First-principles data

gas-phase ligand exchange via proton transfer TaI₅ + (CH₃)₂NNH₂ → Ta(CH₃N(CH₃)NH)I4 + HI by ωB97X-D3(BJ) => r(Ta–I) of the reacting bond in the first reactant 2.61 Å, MBO of the reacting Ta–I bond in reactant 1 1.26, Ta Hirshfeld charge (first reactant) 0.34 e, separation between the H and N atoms of the second reactant's reacting bond 1.01 Å, MBO(H–N) for the reacting bond in the second reactant 0.99